We ran transition-state theory on r2SCAN+rVV10 on Mo(CO)6 adsorbed on a full inhibitor layer of benzotriazole (bound by benzotriazole → C6H5N3*; 2.0 per nm²), less one molecule per cell, on W (110), bare (surface cell area 1.48 nm²) (remark: not checked against measurements; with estimated vibrations) and found that its log10(k_des/s⁻¹) for molecular desorption at 150 °C is 12.5.

When an In atom (bonded to 6 O; 2.60 Å from the defect) at interstitial H (charge +1; as a hydroxyl; nearest metals Zn at 2.3 Å, Zn at 2.3 Å, Zn at 2.5 Å, In at 2.6 Å and Ga at 2.9 Å) in non-crystalline InGaZnO₄ is calculated with r2SCAN (remark: such values missed their lab check, which had only other elements; a learned potential made the glass), the ¹¹⁵In quadrupolar coupling constant C_Q is 236 MHz and the quadrupolar asymmetry parameter η_Q is 0.64.

When H2 adsorbed on a full inhibitor layer of CF3COOH (bound by CF3COOH + NH2* → C2O2F3* + NH3; 3.4 per nm²) on amorphous Si₃N₄ with 4.3×10¹⁴ cm⁻² NH₂ and 4.3×10¹⁴ cm⁻² NH (surface cell area 1.16 nm²) is calculated with transition-state theory on ωB97M-V//r2SCAN+rVV10 (remark: r2SCAN+rVV10 missed its lab check on layers' densities and losses; one patch of a glass that a learned potential made; the slab has a lower form), the activation energy of non-dissociative desorption at 250 °C (Arrhenius) is 0.04 eV, the log10(k_des/s⁻¹) for molecular desorption at 150 °C is 12.2, the log10(k_des/s⁻¹) for molecular desorption at 250 °C is 12.3, the log10(k_des/s⁻¹) for molecular desorption at 350 °C is 12.3 and the log10(k_des/s⁻¹) for molecular desorption at 450 °C is 12.3.

When charge-compensated Sc-doped tetragonal ZrO₂ (P42/nmc) with Sc on 6.25% of cation sites and vacancies on 1.56% of O sites (epitaxial constraint: polar phase (001), biaxial strain -3%, orientation of lowest energy for this phase, 1 SQS, Zr₃₀Sc₂O₆₃) is calculated with r2SCAN+rVV10, the mean Born dynamical charge of Sc is 3.99 e, the mean Born dynamical charge of Zr is 5.43 e and the mean Born dynamical charge of O is -2.71 e.

We ran B3LYP-D4/C-PCM with no outer waters on the neutral complex [Ni(C₅H₇NO₄)(H₂O)₃] in water (octahedral, triplet, ligand bound by 1 amine N and 2 carboxyl O; ligand, in any protonation state: L-glutamate) and found that its internuclear distance between the most positively charged H and the O bonded to it is 0.971 Å, its zero-point energy correction is 535.5 kJ/mol and its number of atoms directly bonded to the nickel atom is 6.

We ran B2GP-PLYP-D3(BJ)//ωB97X-D3(BJ) on the RuCl(CO) + Cl⁻ channel of DEA to gaseous RuCl₂(CO) (remark: not checked against measurements; a ground state's spin is unsure) and found that its thermodynamic threshold energy at 0 K is -0.17 eV.

We ran scalar-relativistic r2SCAN on the isolated neutral S–Ir diatomic system (lowest electronic state identified) and found that its energy separation of the two lowest-lying electronic configurations found at an internuclear distance of 0.35 Å is 0.43 eV, its energy separation of the two lowest-lying electronic configurations found at an internuclear distance of 0.6 Å is 0.13 eV, its energy separation of the two lowest-lying electronic configurations found at an internuclear distance of 0.7 Å is 0.11 eV, its energy separation of the two lowest-lying electronic configurations found at an internuclear distance of 0.9 Å is 0.48 eV, its energy separation of the two lowest-lying electronic configurations found at an internuclear distance of 1.1 Å is 0.21 eV and its energy separation of the two lowest-lying electronic configurations found at an internuclear distance of 1.2 Å is 0.71 eV.

When the reaction GeH4(g) + Cl* → H* + GeH3Cl(g) (exchange with a surface group; the two bonds swap partners) at a surface Si atom that is rebonded to a step on Cl/Si(001)-(2×1) with rebonded SB-type steps (4.73 nm² supercell) is calculated with transition-state theory on ωB97M-V//r2SCAN+rVV10 with a CCSD(T) cluster correction (remark: not checked against measurements), the log10[k(800 °C)/s⁻¹], starting from the adsorbed state is 3.4.